First-principles data

* Mo3MnGa2C2 [P3m1], neutral N interstitial, 32-atom cell: HSE06 density of states N(E) averaged over approximately EF ± 0.4 eV 0.360 states/eV per atom, near-EF spin polarization 6.31 %, total spin moment per cell 10.59 μB, largest local spin magnetic moment μ_spin 3.458 μB
* Fe1 Hf4 Zn3 [P4/mmm], neutral Hf vacancy (V_Hf) (14-fold site), 32-atom cell, from the pure elements: MACE-MPA-0 (machine-learned potential) energy of formation 2.14 eV